First-principles data

compound; system; functional; remark; result
(101) surface of α-cristobalite SiO₂ with 4.9 Q³ silanols per nm²; "reaction Ga-O-H* + SiMe3(NMe2) → Ga-O-SiMe3* + HNMe2 (next cycle's ligand exchange; following O-H* + GaMe3 → O-GaMe2* + CH4 and then O-GaMe2* + H2O → O-GaMe(OH)* + CH4 and then O-GaMe(OH)* + H2O → O-Ga(OH)2* + CH4; the grafted Ga is bonded to one O and one OH of the surface), calculated in a cell of 1.63 square nanometers"; r2SCAN+rVV10; "this method missed its lab check on barriers; a higher saddle may lie on the way; the barrier may be largely the molecule's release from another site; the starting surface has a lower form"; "ΔE‡ relative to the adsorbed reactants 1.30 eV; E(TS) − E(separated reactants) -0.15 eV; ΔE‡_rev (adsorbed products → TS) 0.99 eV"
Ge(100)-(2×1), with one F on each dimer atom; etch step (*Ge)2(*GeF)GeF + MeOH(g) → (*Ge)2(*GeF)Ge(OCH3) + HF(g) (MeOH replacing F), 1.28 nm² cell; HSE06-D3(BJ)//r2SCAN+rVV10 with a CCSD(T) cluster correction; r2SCAN+rVV10 missed its lab check on barriers; "reaction barrier measured from the adsorbed initial state 0.54 eV; ΔE‡ measured from the separated reactants -0.12 eV; ΔE‡_rev (adsorbed products → TS) 0.50 eV; overall activation barrier including desorption (largest uphill energy difference from any state to a later one) 0.56 eV"
Si(001) 2×1 surface without co-adsorbates; "reaction SiH3* → SiH2* + H* (decomposition of an adsorbed fragment; the group's H moves to a surface Si atom that is three or more bonds from its site, and its Si atom bonds to a surface Si atom that is two bonds from its site) at the two atoms of one dimer (Si-SiH3 and Si-H), cell cross-section 2.36 nm² parallel to the surface"; r2SCAN+rVV10; "this method missed its lab check on barriers; a bare dimer is flat rather than buckled in some state; a spin crossing wasn't calculated"; activation energy 0.84 eV